Computed values

[r²SCAN] monoclinic NaCaMn2O4 (#12) (remark: the magnetic order is undecided): largest atomic magnetic moment = 4.17 μB, spontaneous magnetization = 0.13 T, unsigned degree of spin polarisation at EF = 22 %, E(lowest non-FM order) − E(FM) = -19 meV per magnetic atom
[GGA-PBE] orthorhombic RbFe2Te3 (#63): largest atomic magnetic moment = 2.72 μB, spontaneous magnetization = 0.00 T, E(lowest non-FM order) − E(FM) = -225 meV per magnetic atom
[r2SCAN+rVV10] rhombohedral ZnMn4S5 (#160): largest atomic magnetic moment = 4.10 μB, spontaneous magnetization = 0.00 T, E(lowest non-FM order) − E(FM) = -188 meV per magnetic atom
[r²SCAN] Cs2NpF6 (P-3m1): largest atomic magnetic moment = 2.57 μB, spontaneous magnetization = 0.00 T
[r2SCAN+rVV10] rhombohedral Li2EuBe2Ge2 (#166) (remark: the magnetic order is undecided): largest atomic magnetic moment = 6.75 μB, spontaneous magnetization = 0.71 T, unsigned degree of spin polarisation at EF = 78 %, E(lowest non-FM order) − E(FM) = 1 meV per magnetic atom
[r2SCAN+U] monoclinic LiFeWO4Cl (#11): largest atomic magnetic moment = 3.40 μB, spontaneous magnetization = 0.00 T, E(lowest non-FM order) − E(FM) = -21 meV per magnetic atom
[r²SCAN] orthorhombic MgMn2Ni3Ge3 (#62) (remark: the magnetic order is undecided): largest atomic magnetic moment = 3.92 μB, spontaneous magnetization = 0.02 T, unsigned degree of spin polarisation at EF = 9 %, E(lowest non-FM order) − E(FM) = -15 meV per magnetic atom
[HSE] tetragonal GdBi2O4Br (#123): largest atomic magnetic moment = 6.90 μB, spontaneous magnetization = 0.00 T, E(lowest non-FM order) − E(FM) = 0.0 meV per magnetic atom
[r²SCAN] Zr5ZnGa2 (I4/mcm): largest atomic magnetic moment = 0.41 μB, spontaneous magnetization = 0.20 T, unsigned degree of spin polarisation at EF = 26 %, E(lowest non-FM order) − E(FM) = 7 meV per magnetic atom
[r2SCAN+rVV10] orthorhombic TlMn2Cr2O8 (#63) (remark: the magnetic order is undecided): largest atomic magnetic moment = 2.59 μB, spontaneous magnetization = 0.68 T, unsigned degree of spin polarisation at EF = 100 %, E(lowest non-FM order) − E(FM) = 1.6 meV per magnetic atom
[r²SCAN] ScNbFeB2 (Cmmm): largest atomic magnetic moment = 1.42 μB, spontaneous magnetization = 0.00 T, unsigned degree of spin polarisation at EF = 0.0 %, E(lowest non-FM order) − E(FM) = -57 meV per magnetic atom
[r²SCAN] monoclinic CrCoB8 (#10): largest atomic magnetic moment = 0.73 μB, spontaneous magnetization = 0.00 T, unsigned degree of spin polarisation at EF = 0.0 %, E(lowest non-FM order) − E(FM) = -21 meV per magnetic atom
[r²SCAN] tetragonal MgMn2Ni2Ge2 (#115): largest atomic magnetic moment = 3.67 μB, spontaneous magnetization = 0.94 T, unsigned degree of spin polarisation at EF = 74 %, E(lowest non-FM order) − E(FM) = 107 meV per magnetic atom
[r²SCAN] rhombohedral MnSiF6 (#148): largest atomic magnetic moment = 4.28 μB, spontaneous magnetization = 0.00 T, E(lowest non-FM order) − E(FM) = -1 meV per magnetic atom
[r2SCANh] chalcopyrite CuFeS2: largest atomic magnetic moment = 3.59 μB, spontaneous magnetization = 0.00 T; vs experimental value: ordered moment 3.85 μB (for Fe)
[r2SCAN+U+rVV10] orthorhombic VOCl2 (#44): largest atomic magnetic moment = 0.73 μB, spontaneous magnetization = 0.00 T, E(lowest non-FM order) − E(FM) = -3 meV per magnetic atom
[r²SCAN] tetragonal Mn2Ni4InSn (#99): largest atomic magnetic moment = 3.79 μB, spontaneous magnetization = 0.98 T, unsigned degree of spin polarisation at EF = 25 %, E(lowest non-FM order) − E(FM) = 5 meV per magnetic atom
[r2SCAN+U] rhombohedral Ba4NiRe2O12 (#160) (remark: the magnetic order is undecided): largest atomic magnetic moment = 1.67 μB, spontaneous magnetization = 0.09 T, E(lowest non-FM order) − E(FM) = 0.0 meV per magnetic atom
[r²SCAN] CoTl8O (C2/m): largest atomic magnetic moment = 2.36 μB, spontaneous magnetization = 0.00 T, unsigned degree of spin polarisation at EF = 0.0 %, E(lowest non-FM order) − E(FM) = -32 meV per magnetic atom
[r2SCAN+U] monoclinic Cs2Mn3F12 (#8) (remark: the magnetic order is undecided): largest atomic magnetic moment = 3.21 μB, spontaneous magnetization = 0.40 T, E(lowest non-FM order) − E(FM) = 0.0 meV per magnetic atom
[r²SCAN] Ni4Be3B (Im-3m): largest atomic magnetic moment = 0.23 μB, spontaneous magnetization = 0.16 T, unsigned degree of spin polarisation at EF = 4 %, E(lowest non-FM order) − E(FM) = 3 meV per magnetic atom
[r²SCAN] tetragonal Ce3Ta2N6 (#139): largest atomic magnetic moment = 0.84 μB, unsigned degree of spin polarisation at EF = 0.0 %
[r²SCAN] monoclinic MgMnGa (#11): largest atomic magnetic moment = 3.75 μB, spontaneous magnetization = 0.00 T, unsigned degree of spin polarisation at EF = 0.0 %, E(lowest non-FM order) − E(FM) = -85 meV per magnetic atom
[HSE] tetragonal Cu2MnGaTe4 (#121): largest atomic magnetic moment = 4.43 μB, spontaneous magnetization = 0.21 T, E(lowest non-FM order) − E(FM) = 51 meV per magnetic atom